Calculations on Sr replacing Ba in Ba<sub>4</sub>Sb<sub>3</sub> in No. 220 (1-in-16 replacement) with r²SCAN yield a substitution energy E<sub>sub</sub> of 0.16 eV. Calculations on Sb substituting for Te (site 1 of 5) in Mg2Cd2ZnTe5 in Cm (1 in 15) with GGA-PBEsol yield a substitution energy E<sub>sub</sub> of 2.12 eV. Calculations on Sb substituting for Te (next to 1 Ag, 1 Cu and 2 In) in Ag3CuIn4Te8 in P-4 (1 in 16) with GGA-PBEsol yield a substitution energy E<sub>sub</sub> of 0.88 eV. With WC, we obtain for As replacing O (site 1 of 5) in CaGe<sub>2</sub>O<sub>5</sub> in No. 2 (1-in-20 replacement) (remark: doubtful: it includes the strain energy of another functional's geometry) a substitution energy E<sub>sub</sub> of 6.25 eV. With PET-OMAD-S (machine-learned potential), we obtain for Al substituting for Ga (site 2 of 7) in InGa7N8 in Pm (1 in 14) a substitution energy E<sub>sub</sub> of -1.72 eV. With r2SCAN+rVV10, we obtain for Pb substituting for Al in Ru2CoCu4Al in R3m (1 in 4) a substitution energy E<sub>sub</sub> of 2.40 eV. With r²SCAN, we obtain for Pb replacing In in InNTi<sub>4</sub> in No. 11 (1-in-4 replacement) a substitution energy E<sub>sub</sub> of 0.58 eV. With r2SCAN+SOC, we obtain for Al replacing Si in HfSi<sub>2</sub>Ta<sub>2</sub>W in No. 42 (1-in-12 replacement) (remark: doubtful: it includes the strain energy of another functional's geometry) a substitution energy E<sub>sub</sub> of 1.04 eV. With r2SCAN+rVV10, we obtain for Fe replacing Si in tribarium silicate (Ba<sub>3</sub>SiO<sub>5</sub>) in No. 140 (1-in-4 replacement) a substitution energy E<sub>sub</sub> of 6.12 eV. Calculations on Ni substituting for Ta in TaSi2 in P3212 (1 in 9) with GGA-PBEsol yield a substitution energy E<sub>sub</sub> of 2.24 eV. With r²SCAN, we obtain for In replacing Mo (site 3 of 3) in HfMoN<sub>2</sub> in No. 149 (1-in-9 replacement) a substitution energy E<sub>sub</sub> of 2.86 eV. With SevenNet-0 (machine-learned potential), we obtain for Pb replacing In (next to 4 As) in Al<sub>5</sub>As<sub>5</sub>In<sub>2</sub>P<sub>2</sub> in No. 8 (1-in-6 replacement) a substitution energy E<sub>sub</sub> of 0.98 eV. With r²SCAN, we obtain for Cu replacing Zn (6-fold site) in NiO<sub>4</sub>Zn<sub>2</sub> in No. 74 (1-in-8 replacement) a substitution energy E<sub>sub</sub> of 1.56 eV. With r2SCAN+SOC, we obtain for Pt substituting for Pd (4-fold site) in Y2Pd3AgAl4 in C222 (1 in 9) (remark: doubtful: it includes the strain energy of another functional's geometry) a substitution energy E<sub>sub</sub> of -0.57 eV. Calculations on Cl replacing S (site 1 of 3) in CdPb<sub>5</sub>S<sub>3</sub>Se<sub>3</sub> in No. 25 (1-in-6 replacement) with r²SCAN yield a substitution energy E<sub>sub</sub> of -0.08 eV. Calculations on Ga replacing Sn (8-fold site) in Rh<sub>5</sub>Sn<sub>3</sub> in No. 65 (1-in-12 replacement) with r²SCAN yield a substitution energy E<sub>sub</sub> of -0.39 eV.